## VHfSi$_2$O$_7$ [C2]
GGA-PBEsol results
theoretical widest gap near the Fermi level: 0.915 eV
theoretical gap between filled and empty levels: 0.915 eV

## ZrTiAg [P4/nmm], (100) surface, 10.4 Å film
DFT-LDA results
remark: doubtful: it includes the strain energy of another functional's geometry
surface energy: 2.15 J/m²

## HfTaNb$_2$S$_8$ (hafnium tantalum niobium sulfide) [C2/m], ultrathin sheet, 2L
r2SCAN meta-GGA results
theoretical band gap: 0.00 eV

## Cr$_5$B$_6$ [Cmmm], Ni replacing Cr (site 2 of 3), 1 in 20
rev-vdW-DF2 results
density of states within about 0.4 eV of the Fermi level: 0.655 states/eV per atom

## AlGa$_2$N$_3$ [Cc], P replacing N (site 2 of 3), 1 in 24
WC results
remark: doubtful: it includes the strain energy of another functional's geometry
substitution energy: 2.57 eV

## CoNi2 [Immm], neutral Ni-on-Co antisite, 27-atom cell, Ni-rich
MACE-MPA-0 (machine-learned potential) results
formation energy: 0.01 eV

## InGa3Se4 [Cm], sheet, 1 layer
rVV10 results
cleavage energy: 0.32 J/m²

## Al$_8$CoHf$_2$ [Cmmm], Sn replacing Al (site 1 of 3), 1 in 24
HSE06 hybrid DFT results
substitution energy: 1.08 eV

## Np [Pnma], (001) surface, 8.3 Å film
LDA+SOC results
work function: 3.20 eV

## rock-salt tantalum carbide, (001)-oriented surface, 4.4 Å film
GGA-PBEsol results
density of states within about 0.2 eV of the Fermi level: 0.355 states/eV per atom

## Cu$_2$LuSi$_2$ [I4/mmm]
PBEsol+D3 results
density of states within about 0.2 eV of the Fermi level: 0.208 states/eV per atom

## sodium peroxide [P6$_3$/mmc], (11$\bar{2}$0)-oriented surface, 5.5 Å film
GGA-PBEsol results
ionization potential: 3.14 eV